At the optB88-vdW//r²SCAN+rVV10 level, the reaction SiMe(NMe2)3 → SiMe(NMe2)2* + NMe2* (SiMe(NMe2)3 = tris(dimethylamino)(methyl)silane) on amorphous HfO₂ with 6.7 OH/nm² (cell footprint 1.19 nm²) (remark: not checked against measurements; one patch of a glass that a learned potential made; other bonds change too) shows an energy of the adsorbed products relative to the separated reactants of -1.00 eV.

According to RPBE//rev-vdW-DF2, the reaction Ti(N(CH3)2)Cl2* → Ti(N(CH3)2)Cl* + Cl* on Al-terminated Al3Ti(110) (remark: this method puts whole depositions too far uphill; the program warned about an electronic state) has a ΔE_rxn (species adsorbed separately) of 0.24 eV.

According to HSE06-D3(BJ)//r²SCAN+rVV10, the reaction SiH2Cl* + H* → SiH2* + HCl(g) (elimination from an adsorbed fragment; the group's Cl leaves with the other site's H) at two neighbouring atoms of a step's edge (Si-SiH2Cl and Si-H) on Si(001)-(2×1):H surface with SB steps of the nonrebonded type, bare only at the reaction site (cell cross-section 4.73 nm² parallel to the surface) (remark: not checked against measurements) has a reaction energy to separated products at the most favourable site found of 1.98 eV.

At the optB88-vdW//rev-vdW-DF2 level, RuI₂(a) → RuI(a) + I(a) on the Ru(0001) facet (remark: this method puts whole depositions too far uphill; a pose with a barely broken bond is lower) shows a ΔE_rxn (species adsorbed separately) of -0.06 eV.

According to rev-vdW-DF2//r²SCAN+rVV10, the reaction N-H* + Ru(EtCp)(dmpd) → N-Ru(EtCp)* + Hdmpd (Ru(EtCp)(dmpd) = (2,4-dimethylpentadienyl)(ethylcyclopentadienyl)ruthenium) at a full inhibitor layer of butanal (bound by butanal → C4H8O*; 0.9 per nm²) on amorphous Si₃N₄ film surface with NH₂ and NH site densities of 4.3 and 4.3 nm⁻², respectively (cell footprint 1.16 nm²) (remark: not checked against measurements; its edge-sharing tetrahedra may be unusually reactive; one patch of a glass that a learned potential made; the slab has a lower form) has an energy of the adsorbed products relative to the separated reactants of -0.20 eV and an E(separated products) − E(separated reactants) of 0.66 eV.

According to ωB97M-V//r²SCAN+rVV10, the reaction O-H* + MoO2Cl2 → O-MoO2Cl* + HCl (first ligand exchange) on hydroxylated anatase TiO₂(001) surface with a terminal OH density of 4.7 nm⁻² (cell cross-section 1.28 nm² parallel to the surface) (remark: not checked against measurements) has an E(separated products) − E(separated reactants) of -0.18 eV, a reaction energy at the most stable site found, from separated reactants to separated products of -0.50 eV, a reaction energy excluding product desorption (separated reactants to adsorbed products) of -0.56 eV and an E_des (product) of 0.39 eV.

At the rev-vdW-DF2//r²SCAN+rVV10 level, the reaction [C4H10O3P]H* + Hf(NMe2)4 → [C4H10O3P]Hf(NMe2)3* + HNMe2 (Hf(NMe2)4 = tetrakis(dimethylamido)hafnium) at a full inhibitor layer of butylphosphonic acid (bound by BuPO3H2 → PC4H10O3* + ½ H2; 5.4 per nm²), less one molecule per cell, on W(110) (clean surface) (cell footprint 1.48 nm²) (remark: not checked against measurements; a chelated product may be lower; a product has no bond to the surface, and might desorb; other bonds change too; the reference layer relaxed to a lower form) shows an E(separated products) − E(separated reactants) of -1.20 eV.

At the optB88-vdW//rev-vdW-DF2 level, CH₂C(O)CC(CH)O(a) → CH₂C(O)CC(C)O(a) + H(a) on the Mo(110) facet (remark: not checked against measurements) shows a ΔE_rxn (species adsorbed separately) of -0.36 eV.

At the rev-vdW-DF2 level, splitting of surface-bound Rh(CH₃C(O)CHC(CH₂)O)(C₂H₄)₂ into surface-bound Rh(C₂H₄)₂ and CH₃C(O)CHC(CH₂)O on rhodium(211) (remark: this method puts whole depositions too far uphill; a pose with a barely broken bond is lower) shows a ΔE_rxn (species adsorbed separately) of -0.28 eV.

According to rev-vdW-DF2, the reaction SiClOC(CH3)(CHC(CH3)(O))* → SiOC(CH3)(CHC(CH3)(O))* + Cl* on Ni/Si-terminated NiSi(010) (axes b < a < c) (remark: not checked against measurements) has a ΔE_rxn (species adsorbed separately) of 0.29 eV.

According to HSE06-D3(BJ)//r²SCAN+rVV10, the reaction O-Hf(OEt)3* → O-HfH(OEt)2* + MeCH=O (β-hydride elimination; following O-H* + Hf(OEt)4 → O-Hf(OEt)3* + EtOH; the grafted Hf is bonded to one O and one OH of the surface) on α-cristobalite SiO₂(101) surface with a single-silanol density of 4.9 nm⁻² (cell cross-section 1.63 nm² parallel to the surface) (remark: not checked against measurements) has a reaction energy including product desorption of 2.83 eV, a reaction energy to the adsorbed products, before desorption of 2.01 eV and an E_des (product) of 0.83 eV.

At the rev-vdW-DF2 level, the reaction Co(CH2CHCH2)(CO)2* → Co(CH2CHCH2)(CO)* + CO* on Si-terminated CoSi2(111) (remark: this method puts whole depositions too far uphill) shows a ΔE_rxn (species adsorbed separately) of -1.14 eV.

At the RPBE//rev-vdW-DF2 level, the formation of Mo(HCl)N* from Mo(NH)Cl* on the Mo/N-terminated (001) surface of β-Mo₂N (remark: this method puts whole depositions too far uphill) shows a ΔE_rxn (species adsorbed separately) of 2.29 eV.

At the ωB97M-V//r²SCAN+rVV10 level, the etch step *OH + *OH → *O + H2O(g) (H2O forming from OH and a neighbouring OH; once the site has reacted with 2 HBr) on SrO termination of the clean tetragonal SrTiO₃(001) surface (simulation cell with a 1.21 nm² cross-section parallel to the surface) (remark: not checked against measurements; the initial surface may have a lower form) shows a net reaction energy after product desorption of 1.47 eV.

At the RPBE//rev-vdW-DF2 level, H atom transfer from adsorbed CH₃O to the Si-terminated NiSi₂(111) surface, leaving HCHO* (remark: not checked against measurements) shows a ΔE_rxn (species adsorbed separately) of 0.82 eV.

According to optB88-vdW//rev-vdW-DF2, the dissociation step *Si₂ → 2 *Si on the (110) facet of RhAl terminated by both Al and Rh (remark: not checked against measurements; an adsorbate's atoms are at most weakly bonded to each other) has a ΔE_rxn (species adsorbed separately) of -0.10 eV.

According to rev-vdW-DF2, the reaction C2H6* → 2 CH3* on Si-terminated hexagonal MoSi2(10-11) (remark: not checked against measurements) has a ΔE_rxn (species adsorbed separately) of -0.51 eV.

According to rev-vdW-DF2, acetylacetonate ligand transfer to the Al/Ir-terminated IrAl(110) surface (AlH₂(acac)* → AlH₂* + acac*) (acac: acetylacetonate) (remark: this method puts whole depositions too far uphill; a bond is so stretched that an adsorbate may be little more than its pieces) has a ΔE_rxn (species adsorbed separately) of 1.39 eV.

At the HSE06-D3(BJ)//r²SCAN+rVV10 with a ωB97M-V cluster correction level, the etch step (*Si)SiF3 + *Ge-F → *Si + *Ge + SiF4(g) (SiF4 leaving, with a neighbour's F; once the site has reacted with 2 F2) on Si₀.₅Ge₀.₅(100) (2×1) reconstruction with one F on each atom of the dimers (Si site starting with three Si–F bonds (1.56, 1.59, 1.60 Å) and one Si–Si bond (2.34 Å), 1.22 nm² periodic cell) (remark: not checked against measurements; one random arrangement of the alloy) shows a reaction energy to the adsorbed products, before desorption of -0.03 eV.

At the optB88-vdW//rev-vdW-DF2 level, the Langmuir–Hinshelwood step SiN(CH₃)₂* + H* → HN(CH₃)₂* + Si* on Co/Si-terminated CoSi(100) (remark: not checked against measurements) shows a ΔE_rxn (species adsorbed separately) of -0.34 eV.

According to r²SCAN+rVV10//rev-vdW-DF2, HCN* → CH* + N* on the Al-terminated θ-CuAl₂(001) surface (remark: not checked against measurements; the surface itself rearranges) has a ΔE_rxn (species adsorbed separately) of -1.69 eV.

At the r²SCAN on r²SCAN+rVV10 geometries level, the reaction La-O + NH3 → La-NH2 + H-O of one molecule with one La-O bond in a-LaAlO₃ (at one typical 2.45 Å bond of the attacked LaO6 unit, leaving-group O attached to 1 Al and 3 La, its other bonds at 99°, 112° and 121° to this one) (remark: the same calculation in r2SCAN+rVV10 missed its lab check on reaction energies; a learned potential made the glass; other bonds change too; the search is unsure in glasses with a metal; the attacked bond doesn't fully break) shows a product-state energy with the free molecule plus empty glass as the zero of energy (negative = more stable) of 1.97 eV.

At the rev-vdW-DF2 on r²SCAN+rVV10 geometries level, the reaction Si-F + H2 → Si-H + HF of one molecule with one Si-F bond in FSG (SiOF) with 7 at.% F (modeled as Si₃₆F₈O₆₈) (one 1.59 Å bond selected for low TS energy, d(Si–F) = 1.59 Å and d(Si–O) = 1.60, 1.60, 1.62 Å at the attacked Si, leaving F bonded to 1 Si) (remark: the same calculation in r2SCAN+rVV10 missed its lab check on reaction energies; the glass is a bond-switching model) shows a reaction energy E_rxn (w.r.t. the isolated molecule and bare glass, by-product outgassed, negative if downhill) of 1.34 eV.

According to optB88-vdW//rev-vdW-DF2, the reaction Zn(C2H5)F* → ZnF* + C2H5* on Ir(111) (remark: this method puts whole depositions too far uphill) has a ΔE_rxn (species adsorbed separately) of -0.73 eV.